Computed values

1. DEA reaction of an isolated Mo(PF$_3$) molecule yielding Mo⁻ and neutral PF$_3$: ωB97M-V//ωB97X-D3(BJ) (remark: not checked against measurements; a ground state's spin is unsure) thermochemical threshold E$_{th}$(0 K) -0.57 eV
2. gas-phase dissociative electron attachment e⁻ + Hf(NMe2)2(NEtMe) → Hf(NMe2)(NEtMe)⁻ + NMe2: B2GP-PLYP-D3(BJ)//ωB97X-D3(BJ) (remark: not checked against measurements) thermochemical threshold E$_{th}$(0 K) 3.88 eV
3. gas-phase dissociative electron attachment e⁻ + BH(OMe)2 → B(OMe)2⁻ + H: CCSD(T)//ωB97X-D3(BJ) (remark: not checked against measurements) thermochemical threshold E$_{th}$(0 K) 4.06 eV
4. dissociative (e,2e) ionization of gas-phase SiH$_2$(PH$_3$) to PH$_3$⁺ and neutral SiH$_2$: B2GP-PLYP-D3(BJ)//ωB97X-D3(BJ) (remark: not checked against measurements) thermochemical threshold E$_{th}$(0 K) 10.71 eV
5. gas-phase dissociative electron attachment e⁻ + Si(vinyl)Cl3 → Si(vinyl)Cl2 + Cl⁻: r2SCAN-D4//ωB97X-D3(BJ) (remark: not checked against measurements) thermochemical threshold E$_{th}$(0 K) 1.03 eV
6. dissociative electron attachment to gas-phase SnCl$_3$(O$_2$CH) yielding rearranged SnCl$_2$(O$_2$CH)⁻ and Cl: ωB97M-V//ωB97X-D3(BJ) (remark: not checked against measurements) thermochemical threshold E$_{th}$(0 K) -0.47 eV
7. gas-phase electron-impact dissociative ionization e + AlCl2(NH3) → AlCl(NH3)⁺ + Cl + 2e: PBE0-D3(BJ)//ωB97X-D3(BJ) (remark: not checked against measurements) thermochemical threshold E$_{th}$(0 K) 10.93 eV
8. gas-phase ion-pair formation e⁻ + YCl2(OMe) → YCl(OMe)⁺ + Cl⁻ + e⁻: ωB97M-V//ωB97X-D3(BJ) (remark: not checked against measurements) thermochemical threshold E$_{th}$(0 K) 7.71 eV
9. O⁻ + H channel of DEA to gaseous OH: CCSD(T)//ωB97X-D3(BJ) (remark: not checked against measurements) thermochemical threshold E$_{th}$(0 K) 2.95 eV
10. gas-phase dissociative electron attachment e⁻ + Ta(NEt2)3 → Ta(NEt2)2⁻ + NEt2: r2SCAN-D4//ωB97X-D3(BJ) (remark: not checked against measurements; a ground state's spin is unsure) thermochemical threshold E$_{th}$(0 K) 3.36 eV
11. gas-phase dissociative ionization e⁻ + Sn(OEt) → Sn⁺ + OEt + 2 e⁻: PBE0-D3(BJ)//ωB97X-D3(BJ) (remark: not checked against measurements; a structure keeps a stray imaginary mode) thermochemical threshold E$_{th}$(0 K) 10.14 eV
12. electron-attachment-induced fragmentation of vapor-phase Si(O)HBr into Si(O)H⁻ and neutral Br: r2SCAN-D4//ωB97X-D3(BJ) (remark: not checked against measurements) thermochemical threshold E$_{th}$(0 K) 1.92 eV
13. the gas-phase ion-pair formation e⁻ + SbOBr3 → SbOBr2⁺ (rearranged) + Br⁻ + e⁻: r2SCAN-D4//ωB97X-D3(BJ) (remark: not checked against measurements) thermochemical threshold E$_{th}$(0 K) 7.72 eV
14. the gas-phase dissociative electron attachment e⁻ + C2F5I → C2F5⁻ + I, parent molecule: pentafluoroiodoethane: r2SCAN-D4//ωB97X-D3(BJ) (remark: not checked against measurements) thermochemical threshold E$_{th}$(0 K) 0.48 eV
15. gas-phase dissociative electron attachment e⁻ + SbMe2(iPr) → SbMe2 + iPr⁻: ωB97M-V//ωB97X-D3(BJ) (remark: not checked against measurements) thermochemical threshold E$_{th}$(0 K) 2.52 eV
16. gas-phase dissociative ionization e⁻ + InMe(NMe3) → In(NMe3) + CH3⁺ + 2 e⁻: ωB97M-V//ωB97X-D3(BJ) (remark: not checked against measurements) thermochemical threshold E$_{th}$(0 K) 12.09 eV
17. the gas-phase dissociative electron attachment e⁻ + SiMeBr2 → SiBr2⁻ + CH3: r2SCAN-D4//ωB97X-D3(BJ) (remark: not checked against measurements) thermochemical threshold E$_{th}$(0 K) 0.54 eV
18. the gas-phase ion-pair formation e⁻ + AlCl(SMe) → Al(SMe)⁺ + Cl⁻ + e⁻: CCSD(T)//ωB97X-D3(BJ) (remark: not checked against measurements) thermochemical threshold E$_{th}$(0 K) 8.07 eV
19. gas-phase electron-impact dissociative ionization SiH(OH) + e⁻ → H⁺ + Si(OH) + 2e⁻: B2GP-PLYP-D3(BJ)//ωB97X-D3(BJ) (remark: not checked against measurements) thermochemical threshold E$_{th}$(0 K) 16.62 eV
20. gas-phase dissociative ionization e⁻ + YEtCl2 → YCl2⁺ + C2H5 + 2 e⁻: B2GP-PLYP-D3(BJ)//ωB97X-D3(BJ) (remark: not checked against measurements) thermochemical threshold E$_{th}$(0 K) 9.34 eV
21. gas-phase dissociative electron attachment e⁻ + PhCHO → Ph⁻ + HCO, parent molecule: benzaldehyde: r2SCAN-D4//ωB97X-D3(BJ) (remark: not checked against measurements) thermochemical threshold E$_{th}$(0 K) 3.13 eV
22. gas-phase dissociative electron attachment e⁻ + InMe(OMe) → InMe⁻ + OCH3: PBE0-D3(BJ)//ωB97X-D3(BJ) (remark: not checked against measurements) thermochemical threshold E$_{th}$(0 K) 1.54 eV
23. electron-induced dipolar dissociation of gaseous WSF$_3$ into S⁻ and WF$_3$⁺: ωB97M-V//ωB97X-D3(BJ) (remark: not checked against measurements; a ground state's spin is unsure; spin-contaminated) thermochemical threshold E$_{th}$(0 K) 11.07 eV
24. gas-phase dissociative electron attachment e⁻ + SnF4(SMe2) → SnF4⁻ + Me2S: ωB97M-V//ωB97X-D3(BJ) (remark: not checked against measurements) thermochemical threshold E$_{th}$(0 K) -1.49 eV
25. C–Cl bond cleavage on electron attachment to gas-phase CCl giving Cl⁻ and neutral C: ωB97M-V//ωB97X-D3(BJ) (remark: not checked against measurements) thermochemical threshold E$_{th}$(0 K) 0.60 eV
26. gas-phase dissociative ionization e⁻ + EtNH2 → NHEt + H⁺ + 2 e⁻, parent molecule: ethylamine: B2GP-PLYP-D3(BJ)//ωB97X-D3(BJ) (remark: this method's mean absolute error is over its lab check's limit) thermochemical threshold E$_{th}$(0 K) 17.70 eV
27. gas-phase DEA channel SiF$_2$(OH) + e⁻ → SiF$_2$ + OH⁻: ωB97M-V//ωB97X-D3(BJ) (remark: not checked against measurements) thermochemical threshold E$_{th}$(0 K) 1.49 eV
28. gas-phase dissociative electron attachment e⁻ + GaH2(NEt2) → GaH(NEt2) + H⁻: B2GP-PLYP-D3(BJ)//ωB97X-D3(BJ) (remark: not checked against measurements) thermochemical threshold E$_{th}$(0 K) 2.90 eV
29. electron-induced dipolar dissociation of gaseous CF$_3$O into F⁻ and COF$_2$⁺, parent molecule: trifluoromethoxy radical: B2GP-PLYP-D3(BJ)//ωB97X-D3(BJ) (remark: not checked against measurements) thermochemical threshold E$_{th}$(0 K) 10.51 eV
30. gas-phase ion-pair formation e⁻ + PHMe → PH⁻ + CH3⁺ + e⁻: CCSD(T)//ωB97X-D3(BJ) (remark: not checked against measurements) thermochemical threshold E$_{th}$(0 K) 11.63 eV
31. electron-attachment-induced fragmentation of vapor-phase CH$_2$FI into CH$_2$I⁻ and neutral F: r2SCAN-D4//ωB97X-D3(BJ) (remark: not checked against measurements) thermochemical threshold E$_{th}$(0 K) 3.53 eV
32. gas-phase dissociative ionization e⁻ + HfF4(OMe2) → HfF3(OMe2) + F⁺ + 2 e⁻: B2GP-PLYP-D3(BJ)//ωB97X-D3(BJ) (remark: not checked against measurements) thermochemical threshold E$_{th}$(0 K) 24.40 eV